First-principles data

DFT (r2SCAN) predicts that TiNiAl$_2$ (P4/mmm, No. 123) has a R at λ = 450 nm of 47 %, a R at λ = 550 nm of 50 %, a R at λ = 633 nm of 55 % and a R at λ = 650 nm of 55 %.

DFT (r2SCAN) predicts that Hf4O (Fdd2) has a R at λ = 450 nm of 53 %, a R at λ = 550 nm of 53 %, a R at λ = 633 nm of 52 % and a R at λ = 650 nm of 52 %.

DFT (r2SCAN) gives LaPdPt$_2$ (R$\bar{3}$m, No. 166) a R at λ = 450 nm of 54 %, a R at λ = 550 nm of 58 %, a R at λ = 633 nm of 60 % and a R at λ = 650 nm of 60 %.

DFT (r2SCAN) predicts that HfNiRhIn (F$\bar{4}$3m, No. 216) has a R at λ = 450 nm of 47 %, a R at λ = 550 nm of 40 %, a R at λ = 633 nm of 40 % and a R at λ = 650 nm of 41 %.